Computed values

r2SCAN+rVV10 predicts that RbLiTl2Cl8 (R32) has a formation energy of -1.32 eV/atom.
r2SCAN gives Y6C2OSe3 (C2/m) a formation energy of -1.78 eV/atom.
r2SCAN predicts that LaMg3Zn2 (C2/m) has a formation energy of -0.20 eV/atom.
r2SCAN+U gives TlV(SO4)2 (P-3) a formation energy of -1.78 eV/atom.
r2SCAN predicts that MnPd2Ag (P4/mmm) has a formation energy of -0.34 eV/atom.
r2SCAN gives ScFeRh4Ga2 (P4/mmm) a formation energy of -0.80 eV/atom.
r2SCAN gives trinickel boride (Pnma) a formation energy of -0.24 eV/atom. When it is measured, the formation enthalpy is -88.9 kJ/mol (orthorhombic, 298 K).
r2SCAN+rVV10 predicts that BaBS3 (P1) has a formation energy of -1.24 eV/atom.
r2SCAN predicts that HfTiRuIr (F-43m) has a formation energy of -0.85 eV/atom.
r2SCAN predicts that CrMnNi2 (I4/mmm) has a formation energy of -0.15 eV/atom.
r2SCAN predicts that PaFeSi (Cmcm) has a formation energy of -0.47 eV/atom.
r2SCAN+rVV10 gives SrLaAgSeS2 (Cmcm) a formation energy of -1.84 eV/atom.